First-principles data

Crystal; Space group; Case; Theory; Remark; Result
hexagonal AsFrZn(11-20) surface; P-6m2; 4.2 Å thick layer; HSE06; -; "mean distance to the nearest neighbour 2.778 Å; distance between the film's outermost nuclei 3.995 Å; shortest distance between two atoms 2.318 Å"
monoclinic BiS6Sc3(010) surface; P21/m; 5.6 Å thick layer; HSE06; -; ionization potential 6.80 eV
monoclinic In2S3; Cm; 2D slab, 3L; TPSS; doubtful; ionization potential 6.26 eV
FrSbO3; P-1; neutral O vacancy, 30-atom cell, from the pure elements; r2SCAN+D3(BJ)-ATM; doubtful: it relaxed to a cell whose proportions differ from the given one's by over 8%; defect formation energy 3.77 eV
wurtz-stannite CdCu2S4Si; -; vanadium incorporated on the Cd sublattice, substituted fraction x = 1/4; HSE06; -; substitution energy -0.78 eV
PdNi5Se8; I-4m2; neutral Ni vacancy (6-fold site), 28-atom cell; PBEsol; -; density of states within about 0.4 eV of the Fermi level 0.609 states/eV per atom
tetragonal AlPd2(100) surface; I4/mmm; 13.2 Å thick layer; PBEsol; -; work function 4.43 eV
tetragonal Sb3Sc2Y; I4/mmm; -; LDA; doubtful: it includes the strain energy of another functional's geometry; energy of formation -1.06 eV per atom
monoclinic AlMo5Nb6; C2/m; Zr_Nb (next to 2 Al, 6 Mo and 6 Nb), substituted fraction x = 1/12; r²SCAN; -; density of states within about 0.4 eV of the Fermi level 0.649 states/eV per atom
CoNi3; Imm2; (100) surface, 3.7 Å film; PBEsol; doubtful; "density of states within about 0.2 eV of the Fermi level 1.642 states/eV per atom; spin polarisation near the Fermi level -74.28 %"
rhombohedral CdSe2Te2Zn3(11-20) surface; R3m; 4.2 Å thick layer; HSE06; -; ionization potential 6.15 eV
tetragonal Al3Ru2; I4/mmm; -; HSE06; -; density of states within about 0.2 eV of the Fermi level 0.182 states/eV per atom
L12 TiIr3; Pm-3m; -; OFR2; -; "density of states within about 0.2 eV of the Fermi level 0.686 states/eV per atom; mean Fermi velocity 4.755 10⁵ m/s"
tetragonal SnTe3; P4/nmm; -; r²SCAN; -; energy of formation -0.08 eV per atom
trigonal HfO9Ru2Sr3; P-3m1; -; HSE06; -; largest spin moment on one atom 1.456 μB
tetragonal Al2FePd; P4/mmm; Zn_Al, substituted fraction x = 1/16; r²SCAN; doubtful: the average over energy may be far from the value at the Fermi level itself, and can even change the other way; density of states within about 0.4 eV of the Fermi level 0.359 states/eV per atom